A Ga atom (bonded to 5 O at 1.83 to 2.00 Å) in amorphous In-Ga oxide (In:Ga = 1:2) (defect-free, quenched sample 1) was studied in r²SCAN with semicore states (remark: such values missed their lab check; a learned potential made the glass), where its quadrupole coupling C_Q of ⁷¹Ga equals -19.2 MHz.

Within r²SCAN with semicore states, a Ga atom (bonded to 5 O at 1.87 to 2.00 Å) in amorphous indium gallium zinc oxide with an atomic ratio of In:Ga:Zn = 1:2:1 (quenched sample no. 3, free of defects) (remark: such values missed their lab check; a learned potential made the glass) is found to have a quadrupole coupling C_Q of ⁷¹Ga of -11.3 MHz.

Within LAK on r²SCAN geometries, a Ga atom (bonded to 4 O at 1.82 to 1.85 Å) (the higher in coupling of 2 such) in amorphous InGaO_x (In/Ga = 1/5) (quenched sample no. 2, free of defects) (remark: such values missed their lab check; a learned potential made the glass) is found to have a quadrupole coupling C_Q of ⁷¹Ga of -9.4 MHz.

A Ga atom (neighbours O at 1.81, 1.81, 1.85 and 1.94 Å; nearest metal Zn at 3.02 Å; 2.34 Å from the defect) at interstitial H (charge +1; as a hydroxyl; nearest metals Ga at 2.3 Å, Zn at 2.6 Å, In at 2.6 Å, Zn at 3.1 Å and Zn at 3.4 Å) in low-density amorphous InGaZnO4 (5.24 g/cm³) was studied in HSE06 on r²SCAN geometries (remark: such values missed their lab check; a learned potential made the glass), where its quadrupole coupling C_Q of ⁷¹Ga equals 23.1 MHz and its field-gradient asymmetry η equals 0.19.

Within r2SCAN meta-GGA, a Ga atom (bonded to 4 O; 3.90 Å from the defect) at interstitial H (charge -1; as H on metal; nearest metals In at 1.8 Å, In at 1.9 Å, Ga at 2.7 Å, Ga at 3.2 Å and In at 3.4 Å) in amorphous indium gallium zinc oxide with an atomic ratio of In:Ga:Zn = 2:2:1 (remark: such values missed their lab check; a learned potential made the glass; usually not the lowest form at this charge) is found to have a quadrupole coupling C_Q of ⁷¹Ga of -18.9 MHz and a field-gradient asymmetry η of 0.78.

Within HSE06 on r²SCAN geometries, a Ga atom (bonded to 5 O; 3.93 Å from the defect) at interstitial H (charge -1; as a hydroxyl; nearest metals Ga at 2.4 Å, In at 2.6 Å, In at 2.7 Å, Ga at 2.8 Å and Ga at 2.9 Å) in amorphous InGaO_x (In/Ga = 1/1) (remark: such values missed their lab check; a learned potential made the glass; the structure isn't a minimum in HSE06; metals trap two of the electrons, and in HSE06 such forms are almost never as stable as charge +1; includes a lasting rearrangement of the glass) is found to have a quadrupole coupling C_Q of ⁷¹Ga of -11.7 MHz.

A Ga atom (bonded to 5 O; 2.55 Å from the defect) at interstitial H (charge -1; as a hydroxyl; nearest metals Ga at 2.4 Å, Ga at 2.6 Å, Ga at 2.6 Å, Ga at 2.8 Å and Zn at 2.8 Å) in amorphous Ga-Zn oxide (Ga:Zn = 5:1) was studied in r2SCAN meta-GGA (remark: such values missed their lab check; a learned potential made the glass; it may ionize in a larger cell; metals trap two of the electrons, and in HSE06 such forms are almost never as stable as charge +1; includes a lasting rearrangement of the glass), where its quadrupole coupling C_Q of ⁷¹Ga equals 12.1 MHz and its field-gradient asymmetry η equals 0.75.

Within r2SCAN meta-GGA, a Ga atom (bonded to 4 O; 3.76 Å from the defect) at an O vacancy (charge +2; the missing O was bonded to 1 Ga and 3 Zn; nearest metals Zn at 2.1 Å, Zn at 2.4 Å, Ga at 2.5 Å, Ga at 2.9 Å and Zn at 3.2 Å) in amorphous In-Ga-Zn oxide (In:Ga:Zn = 1:3:6) (remark: such values missed their lab check; a learned potential made the glass; the structure isn't a minimum in HSE06; includes a lasting rearrangement of the glass; the sign means little, as η is near 1) is found to have a quadrupole coupling C_Q of ⁷¹Ga of 19.7 MHz and a field-gradient asymmetry η of 0.93.

Within LAK on r²SCAN geometries, a Ga atom (with a share of the trapped electrons; neighbours O at 1.82, 1.88 and 1.89 Å; nearest metal Ga at 2.59 Å; 1.58 Å from the defect) at an O vacancy (charge 0; the missing O was bonded to 2 Ga and 1 Zn; nearest metals Ga at 1.4 Å, Ga at 1.6 Å, Zn at 1.7 Å, Zn at 3.3 Å and Zn at 3.4 Å) in amorphous GaZnO_x (Ga/Zn = 1/5) (remark: such values missed their lab check; a learned potential made the glass; the sign means little, as η is near 1) is found to have a quadrupole coupling C_Q of ⁷¹Ga of -9.8 MHz and a field-gradient asymmetry η of 0.90.

Within HSE06 on r²SCAN geometries, a Ga atom (bonded to 4 O at 1.82 to 1.86 Å) in amorphous indium gallium zinc oxide with an atomic ratio of In:Ga:Zn = 1:4:1 (quenched sample no. 1, free of defects) (remark: such values missed their lab check; a learned potential made the glass) is found to have a quadrupole coupling C_Q of ⁷¹Ga of 9.4 MHz.

Within r2SCAN meta-GGA, a Ga atom (bonded to 5 O; 3.49 Å from the defect) at an O vacancy holding one H (charge -1; as H on metal; the missing O was bonded to 2 In and 1 Zn; nearest metals In at 1.6 Å, In at 2.1 Å, In at 2.2 Å, Zn at 2.6 Å and Zn at 3.1 Å) in amorphous In-Ga-Zn oxide (In:Ga:Zn = 3:1:1) (remark: such values missed their lab check; a learned potential made the glass; it may ionize in a larger cell; metals trap two of the electrons, and in HSE06 such forms are almost never as stable as charge +1; the sign means little, as η is near 1) is found to have a quadrupole coupling C_Q of ⁷¹Ga of 22.5 MHz and a field-gradient asymmetry η of 0.95.

A Ga atom (bonded to 4 O at 1.82 to 1.90 Å) in amorphous In-Ga-Zn oxide (In:Ga:Zn = 2:1:2) (defect-free, quenched sample 3) was studied in LAK on r²SCAN geometries (remark: such values missed their lab check; a learned potential made the glass), where its quadrupole coupling C_Q of ⁷¹Ga equals -11.7 MHz.